DFT results

Task: estimate the r2SCAN with HSE06 band edges result for a Hᵢ center in sulvanite-type Cu₃VSe₄.
Answer: (1+/0) donor level above the valence band 0.76 eV, (1+/0) donor level below the conduction band 0.97 eV, (0/1-) acceptor level above the valence band 1.31 eV and (0/1-) acceptor level below the conduction band 0.42 eV

Task: estimate the r2SCAN result for a Be_Si-Cl_C pair in 4H-SiC.
Answer: (1+/0) donor level above the valence band 2.11 eV and (0/1-) acceptor level above the valence band 2.43 eV